Task: estimate the GGA-PBEsol result for Fe5Co3 (Im-3m) (along: 1 0 0).
Answer: ideal strength in tension 13.1 GPa and elongation at peak tensile stress 12 %

Q: What does GGA-PBEsol give for hexagonal La16Al13 (#189) (along: 0 0 1)?
A: The ideal strength in tension is 6.04 GPa and the elongation at peak tensile stress is 16 %.